Simulation summary

Q: What does r²SCAN give for Ag3Ge2 (Cmcm)?
A: The D_calc is 7.69 g/cm3, the decomposition energy (negative if stable) is 258 meV atom⁻¹, the E_coh per atom is 3.02 eV atom⁻¹ and the electronic DOS g(EF) is 0.32 per eV per atom.

Task: estimate the r²SCAN result for FeCo2Si5 (C2/m) (spin polarization neglected).
Answer: D_calc 5.47 g/cm3, E_coh per atom 4.91 eV atom⁻¹ and electronic DOS g(EF) 0.346 per eV per atom

Q: What does r²SCAN give for NbAuSn2 (P3121)?
A: The D_calc is 10.40 g/cm3, the decomposition energy (negative if stable) is 2 meV atom⁻¹, the E_coh per atom is 4.24 eV atom⁻¹ and the electronic DOS g(EF) is 0.23 per eV per atom.

Q: What does r2SCAN+rVV10 give for Si2S5 (Cmcm)?
A: The D_calc is 2.01 g/cm3, the decomposition energy (negative if stable) is 112 meV atom⁻¹ and the E_coh per atom is 4.11 eV atom⁻¹.

Task: estimate the r²SCAN result for Mn2Ag (I4/mmm).
Answer: D_calc 7.68 g/cm3, decomposition energy (negative if stable) -30 meV atom⁻¹, E_coh per atom 3.14 eV atom⁻¹ and electronic DOS g(EF) 0.24 per eV per atom

Task: estimate the r2SCAN+rVV10 result for PtTiF7 (C2/c).
Answer: D_calc 5.33 g/cm3, decomposition energy (negative if stable) -3 meV atom⁻¹ and E_coh per atom 4.56 eV atom⁻¹

Q: What does r²SCAN give for ZrTi2C (R-3m)?
A: The D_calc is 5.28 g/cm3, the E_coh per atom is 6.20 eV atom⁻¹ and the electronic DOS g(EF) is 0.604 per eV per atom.

Q: What does r²SCAN give for Sc8Ti10N21 (C2/m)?
A: The D_calc is 4.40 g/cm3, the decomposition energy (negative if stable) is 48 meV atom⁻¹, the E_coh per atom is 6.47 eV atom⁻¹ and the electronic DOS g(EF) is 0.10 per eV per atom.

Task: estimate the r2SCAN+rVV10 result for Cs8Rb4TiPb5Sn3S4 (P1).
Answer: D_calc 4.58 g/cm3 and E_coh per atom 2.88 eV atom⁻¹

Q: What does r²SCAN give for GeV2S4 (P-3m1)?
A: The D_calc is 3.80 g/cm3, the decomposition energy (negative if stable) is 44 meV atom⁻¹ and the E_coh per atom is 4.52 eV atom⁻¹.

Q: What does r2SCAN+rVV10 give for Mg4HfN4 (Pnnm)?
A: The D_calc is 5.01 g/cm3, the decomposition energy (negative if stable) is 78 meV atom⁻¹ and the E_coh per atom is 4.91 eV atom⁻¹.

When AlPO4 (phase not stated) is measured, the density is 2.56 g/cm³ (296 K).
Q: What does r²SCAN give for aluminum phosphate (I4/m)?
A: The D_calc is 2.61 g/cm3, the decomposition energy (negative if stable) is 318 meV atom⁻¹ and the E_coh per atom is 5.60 eV atom⁻¹.

Q: What does r²SCAN give for Sc3Si2 (P4/mbm)?
A: The D_calc is 3.27 g/cm3, the E_coh per atom is 5.05 eV atom⁻¹ and the electronic DOS g(EF) is 0.751 per eV per atom.

Task: estimate the r2SCAN+rVV10 result for AgSbSe (Pbca).
Answer: D_calc 6.66 g/cm3, decomposition energy (negative if stable) 56 meV atom⁻¹ and E_coh per atom 2.99 eV atom⁻¹

In experiments on Ru2Be17 (phase not stated), the density is 3.54 g/cm³ (X-ray density).
Q: What does r²SCAN give for Ru2Be17 (R-3m)?
A: The D_calc is 3.76 g/cm3, the decomposition energy (negative if stable) is 16 meV atom⁻¹, the E_coh per atom is 4.25 eV atom⁻¹ and the electronic DOS g(EF) is 0.17 per eV per atom.

When BiMnO3 (perovskite) is measured, the density is 8.43 g/cm³ (from unit-cell volume).
Task: estimate the r2SCAN+U result for bismuth manganite (P21/c).
Answer: D_calc 8.44 g/cm3 and decomposition energy (negative if stable) 35 meV atom⁻¹